DFT results

Within rev-vdW-DF2, gaseous ZnC7H14O in the saturated vapor over solid Zn4(C5H9O)4(Et)4 (C5H9O has SMILES [O-]CC1CCC1) (molecular crystal, sp. gr. I41/a, Z(primitive) = 2) (remark: this method missed its lab check on differences between like compounds; melting and decomposition are ignored; this method overstates metal-organics' vapor pressures, on average over tenfold; this functional's sublimation energies depend on the pseudopotentials) is found to have a mole fraction (at the temperature where the vapor pressure is 1 Torr) of 0.37.
Within PBE0-D4//rev-vdW-DF2, gaseous Hf2(C8H14NO2)2(OiPr)6 in the saturated vapor over solid Hf2(C8H14NO2)2(OiPr)6 (C8H14NO2 has SMILES COCCN=C(C)C=C(C)[O-]) (molecular crystal, space group P-1, 1 formula unit per primitive cell, hypothetical packing copied from the Zr analogue) (remark: the same calculation in rev-vdW-DF2 missed its lab check on differences between like compounds; melting and decomposition are ignored; this method overstates metal-organics' vapor pressures, on average over tenfold) is found to have a mole fraction (at the temperature where the vapor pressure is 1 Torr) of 0.34.
Within rev-vdW-DF2, gaseous Zr2(thd)2(OiPr)6 in the saturated vapor over solid Zr2(thd)2(OiPr)6 (molecular crystal in P-1, 1 formula unit in the primitive cell, disorder replaced by one ordered configuration) (remark: this method missed its lab check on differences between like compounds; melting and decomposition are ignored; this method overstates metal-organics' vapor pressures, on average over tenfold; a very soft mode may overstate the entropy and pressure; this functional's sublimation energies depend on the pseudopotentials) is found to have a mole fraction (at the temperature where the vapor pressure is 1 Torr) of 0.069.
gaseous TiC20H40O5 in the saturated vapor over solid Ti2(thd)2(OiPr)6 (molecular crystal, space group P-1, Z = 1 per primitive cell, hypothetical packing taken from the Hf analogue, ordered model of a disordered crystal) was studied in PBE0-D4//rev-vdW-DF2 (remark: the same calculation in rev-vdW-DF2 missed its lab check on differences between like compounds; melting and decomposition are ignored; this method overstates metal-organics' vapor pressures, on average over tenfold; a very soft mode may overstate the entropy and pressure), where its mole fraction (at the temperature where the vapor pressure is 1 Torr) equals 1.
Within r²SCAN+rVV10//rev-vdW-DF2, gaseous Zn2(C9H18NO)2(Et)2 in the saturated vapor over solid Zn2(C9H18NO)2(Et)2 (C9H18NO has SMILES CC1(C)CCCC(C)(C)N1[O-]) (molecular crystal in P-1, 1 formula unit in the primitive cell, disorder replaced by one ordered configuration) (remark: the same calculation in rev-vdW-DF2 missed its lab check on differences between like compounds; melting and decomposition are ignored) is found to have a mole fraction (at the temperature where the vapor pressure is 1 Torr) of 0.94.
Within r²SCAN+rVV10//rev-vdW-DF2, gaseous Ga2(C5H10N)2(Me)4 in the saturated vapor over solid Ga2(C5H10N)2(Me)4 (C5H10N has SMILES [NH-]C1CCCC1) (molecular crystal, space group P21, hypothetical packing copied from the Al analogue) (remark: the same calculation in rev-vdW-DF2 missed its lab check on differences between like compounds; melting and decomposition are ignored) is found to have a mole fraction (at the temperature where the vapor pressure is 1 Torr) of 1.
gaseous In2(C4H7O3)2(Me)4 in the saturated vapor over solid In2(C4H7O3)2(Me)4 (C4H7O3 has SMILES COC(=O)C(C)[O-]) (molecular crystal, space group P1, 1 formula unit per primitive cell) was studied in PBE0-D4//rev-vdW-DF2 (remark: the same calculation in rev-vdW-DF2 missed its lab check on differences between like compounds; melting and decomposition are ignored; this method overstates metal-organics' vapor pressures, on average over tenfold; a very soft mode may overstate the entropy and pressure), where its mole fraction (at the temperature where the vapor pressure is 1 Torr) equals 1.
gaseous MgC17H33NO3 in the saturated vapor over solid Mg2(thd)2(dmamp)2 (molecular solid, P-1, 1 f.u. per primitive cell) was studied in r²SCAN-D4//rev-vdW-DF2 (remark: the same calculation in rev-vdW-DF2 missed its lab check on differences between like compounds; melting and decomposition are ignored; this method overstates metal-organics' vapor pressures, on average over tenfold; a very soft mode may overstate the entropy and pressure), where its mole fraction (at the temperature where the vapor pressure is 1 Torr) equals 9.2e-10.